We ran HSE06 on Cu2AlGaSTe3 [P1] (remark: doubtful: it includes the strain energy of another functional's geometry) and found that its energy of mixing from Cu2Al2STe3 and Cu2Ga2STe3 in the C2 structure is 0.400 meV/atom.